Task: estimate the DFT (PBEsol) result for Ru3Ta (space group Pm-3m, #221).
Answer: theoretical density 14.04 g cm⁻³, E_hull (compound itself excluded from the hull) 39 meV/atom and DOS at the Fermi level 1.06 per eV per atom

Q: What does r²SCAN+rVV10 give for HfTe (space group P4/nmm)?
A: The theoretical density is 10.27 g cm⁻³, the E_hull (compound itself excluded from the hull) is 12 meV/atom, the cohesive energy is 5.40 eV/atom and the DOS at the Fermi level is 0.56 per eV per atom.

Task: estimate the r²SCAN+rVV10 result for HfICl2 (space group Pmmn, #59).
Answer: theoretical density 5.01 g cm⁻³, E_hull (compound itself excluded from the hull) 35 meV/atom and cohesive energy 4.36 eV/atom

Q: What does r2SCAN meta-GGA give for Cu3Ir2 (space group R-3m, #166)?
A: The theoretical density is 14.85 g cm⁻³, the E_hull (compound itself excluded from the hull) is 66 meV/atom, the cohesive energy is 5.12 eV/atom and the DOS at the Fermi level is 0.60 per eV per atom.